Computed values

Crystal	Space group	Case	Method	Result
Mo4 Rh5 W1	P4/mmm, tetragonal	Mo-site Hf (HfMo) (site 2 of 2), 25% Hf	r2SCAN	unit-cell parameter a 2.775 Å; average distance from the impurity site to the 12 nearest atoms 2.827 Å; relative variation of the volume per atom 2.980 %
Ba1 Nb2 O6 Ti2	Cmmm, orthorhombic	O-site F (FO) (6-fold site), 1 in 18	r2SCAN	unit-cell parameter a 5.816 Å; lattice parameter b 5.822 Å; cell length c 8.181 Å; average distance from the impurity site to the 2 nearest atoms 2.125 Å; relative variation of the volume per atom 0.295 %
K3 Po2 Se2 Ta1	Fmm2, orthorhombic	Po-site I (IPo), 1 in 8	HSE06	unit-cell parameter a 11.23 Å; lattice parameter b 12.55 Å; cell length c 8.767 Å; mean dopant–nearest-neighbour distance 2.791 Å; relative variation of the volume per atom -0.070 %
Cu1 Ti5	Cmmm, orthorhombic	-	r2SCAN	unit-cell parameter a 4.023 Å; lattice parameter b 11.97 Å; cell length c 4.030 Å; density 5.184 g/cm³; average nearest-neighbor distance ⟨dNN⟩ 2.811 Å; minimum distance between any two atoms 2.807 Å
Ge3 Si5	I4̄2m, tetragonal	-	r2SCAN	unit-cell parameter a 5.524 Å; cell length c 11.02 Å
SrMg9Ag2	P6/mmm	Pb substituting for Ag, 1 in 12	r2SCAN	unit-cell parameter a 9.674 Å; cell length c 3.529 Å; average distance from the impurity site to the 9 nearest atoms 3.015 Å; relative variation of the volume per atom 0.795 %
Cr1 Mo2 W1	F4̄3m, cubic	-	r2SCAN	unit-cell parameter a 6.184 Å; density 12.01 g/cm³; average nearest-neighbor distance ⟨dNN⟩ 2.678 Å; minimum distance between any two atoms 2.678 Å
Al1 Au1 Cu1	Ama2, orthorhombic	Au-site Pd (PdAu), 1 in 12	r2SCAN	unit-cell parameter a 4.497 Å; lattice parameter b 4.630 Å; cell length c 8.235 Å; average distance from the impurity site to the 12 nearest atoms 2.718 Å; relative variation of the volume per atom -0.538 %
Ga4 Pd1 Sr2 Zn3	C222, orthorhombic	-	PBEsol	unit-cell parameter a 6.169 Å; lattice parameter b 6.192 Å; cell length c 10.34 Å
V2Pt2S3Se5	Cm	P substituting for S (site 2 of 3), 1 in 6	r2SCAN+D3(BJ)	unit-cell parameter a 23.64 Å; lattice parameter b 3.527 Å; cell length c 5.845 Å; average distance from the impurity site to the 3 nearest atoms 2.383 Å; relative variation of the volume per atom -1.192 %
Sn1 Ti3	Pm3̄m, cubic	-	r2SCAN	unit-cell parameter a 4.156 Å
Mg1 Se2 Zn1	Pmn2₁, orthorhombic	Zn-site Al (AlZn), 6.25% Al	r2SCAN	unit-cell parameter a 4.124 Å; lattice parameter b 8.234 Å; cell length c 5.798 Å; average distance from the impurity site to the 4 nearest atoms 2.439 Å; relative variation of the volume per atom 0.572 %